W(110) (clean surface), reaction HfCpCl3 → Hf(C5H5)Cl2* + Cl* (HfCpCl3 = trichloro(cyclopentadienyl)hafnium) at a full inhibitor layer of acetic acid (bound by AcOH → C2H3O2* + ½ H2; 7.4 per nm²), in-plane cell area 1.48 nm² by r2SCAN+rVV10 (remark: the inhibitors move aside, over an unknown barrier) -> Hf–Cl distance of the forming or breaking bond in the activated complex 3.17 Å, Cl–W distance of the forming or breaking bond in the activated complex 2.91 Å
Cu(111) (clean surface), reaction HfCl4 → HfCl3* + Cl* at a full inhibitor layer of 2,2,6,6-tetramethyl-3,5-heptanedione (enol) (bound by Hthd → C11H19O2* + ½ H2; 1.3 per nm²), less one molecule per cell,, in-plane cell area 1.48 nm² by r2SCAN+rVV10 -> Hf–Cl distance of the forming or breaking bond in the activated complex 3.17 Å, Cl–Cu distance of the forming or breaking bond in the activated complex 2.40 Å